Compound	System	Method	Remark	Log10 of the reaction probability per collision (100 °C, high-pressure limit)	Log10 of the reaction probability per collision (200 °C, high-pressure limit)	Log10 of the reaction probability per collision (300 °C, high-pressure limit)	Log10 of the reaction probability per collision (400 °C, high-pressure limit)
the gas-phase ligand exchange SiH(OCH3)3 + AlH3 → SiH2(OCH3)2 + AlH2(CH3O)	-	transition-state theory with Eckart tunneling on ωB97M-V//ωB97X-D3(BJ)	not checked against measurements; overstated, as the saddle lies below the reactants	-0.4	-1.2	-1.8	-2.3
gas-phase silylation Rh(hfac)(CO)2 + SiH2Cl2 → Rh(SiHCl2)(CO)2 + Hhfac	Hhfac: hexafluoroacetylacetone (enol), hfac: hexafluoroacetylacetonate	transition-state theory with Eckart tunneling on ωB97M-V//ωB97X-D3(BJ)	not checked against measurements	-18.0	-15.3	-13.6	-12.3